| formula | space group | case | theory | remark | result |
|---|---|---|---|---|---|
| Sr(NH2)2 | I41/amd | electrons | r2SCAN + spin-orbit coupling | - | thermoelectric power at 300 K and a carrier density of 1e+18 cm⁻³ -396 μV/K; thermoelectric power at 300 K and a carrier density of 1e+19 cm⁻³ -206 μV/K; thermoelectric power at 300 K and a carrier density of 1e+20 cm⁻³ -65 μV/K |
| RbCuO | I4/mmm | holes | r2SCAN + spin-orbit coupling | The undoped crystal's own electrons and holes change the coefficient by 10 μV/K or more up to 10¹⁸ per cm³ at 900 K, and the second set's often at heavier doping and lower temperature too. Those values hang on the gap, and on giving electrons and holes the same relaxation time. r2SCAN usually makes a gap too narrow; The holes are so heavy that they may hop rather than move in bands, which the calculation assumes | thermoelectric power at 300 K and a carrier density of 1e+18 cm⁻³ 747 μV/K; thermoelectric power at 300 K and a carrier density of 1e+19 cm⁻³ 548 μV/K; thermoelectric power at 300 K and a carrier density of 1e+20 cm⁻³ 349 μV/K; thermoelectric power at 300 K and a carrier density of 1e+21 cm⁻³ 141 μV/K |
| orthorhombic stannous sulfide (SnS) | Cmcm, no. 63 | conduction-band electrons | r2SCAN + spin-orbit coupling | The undoped crystal's own electrons and holes change the coefficient by 10 μV/K or more up to 10¹⁸ per cm³ at 900 K, and the second set's often at heavier doping and lower temperature too. Those values hang on the gap, and on giving electrons and holes the same relaxation time. r2SCAN usually makes a gap too narrow. HSE06 gives these bands a gap of 1.31 eV | thermoelectric power at 300 K and a carrier density of 1e+18 cm⁻³ -458 μV/K; thermoelectric power at 300 K and a carrier density of 1e+19 cm⁻³ -264 μV/K; thermoelectric power at 300 K and a carrier density of 1e+20 cm⁻³ -99 μV/K; thermoelectric power at 300 K and a carrier density of 1e+21 cm⁻³ -27 μV/K |
| Ca2NCl | R-3m | electrons | HSE06 + spin-orbit coupling | - | thermoelectric power at 300 K and a carrier density of 1e+18 cm⁻³ -530 μV/K; thermoelectric power at 300 K and a carrier density of 1e+19 cm⁻³ -334 μV/K; thermoelectric power at 300 K and a carrier density of 1e+20 cm⁻³ -152 μV/K; thermoelectric power at 300 K and a carrier density of 1e+21 cm⁻³ -41 μV/K |
| trigonal Ag2 S6 Sc2 Zr1 | P-31m, no. 162 | conduction-band electrons | HSE06 + spin-orbit coupling | - | thermoelectric power at 300 K and a carrier density of 1e+18 cm⁻³ -560 μV/K; thermoelectric power at 300 K and a carrier density of 1e+19 cm⁻³ -363 μV/K; thermoelectric power at 300 K and a carrier density of 1e+20 cm⁻³ -179 μV/K; thermoelectric power at 300 K and a carrier density of 1e+21 cm⁻³ -53 μV/K |
| cubic F6 In1 Y1 | Fm-3m, no. 225 | conduction-band electrons | r2SCAN + spin-orbit coupling | - | thermoelectric power at 300 K and a carrier density of 1e+18 cm⁻³ -442 μV/K; thermoelectric power at 300 K and a carrier density of 1e+19 cm⁻³ -248 μV/K; thermoelectric power at 300 K and a carrier density of 1e+20 cm⁻³ -89 μV/K; thermoelectric power at 300 K and a carrier density of 1e+21 cm⁻³ -21 μV/K |
| triclinic Au1 Cu3 S2 | P1, no. 1 | conduction-band electrons | r2SCAN + spin-orbit coupling | The undoped crystal's own electrons and holes change the coefficient by 10 μV/K or more up to 10¹⁸ per cm³ at 600 K and up to 10¹⁹ at 900 K, and the second set's often at heavier doping and lower temperature too. Those values hang on the gap, and on giving electrons and holes the same relaxation time. r2SCAN usually makes a gap too narrow. HSE06 gives these bands a gap of 1.12 eV | thermoelectric power at 300 K and a carrier density of 1e+18 cm⁻³ -447 μV/K; thermoelectric power at 300 K and a carrier density of 1e+19 cm⁻³ -253 μV/K; thermoelectric power at 300 K and a carrier density of 1e+20 cm⁻³ -104 μV/K; thermoelectric power at 300 K and a carrier density of 1e+21 cm⁻³ -27 μV/K |
| CaBi2PdO6 | R3 | electrons | HSE06 + spin-orbit coupling | - | thermoelectric power at 300 K and a carrier density of 1e+18 cm⁻³ -580 μV/K; thermoelectric power at 300 K and a carrier density of 1e+19 cm⁻³ -383 μV/K; thermoelectric power at 300 K and a carrier density of 1e+20 cm⁻³ -195 μV/K; thermoelectric power at 300 K and a carrier density of 1e+21 cm⁻³ -62 μV/K |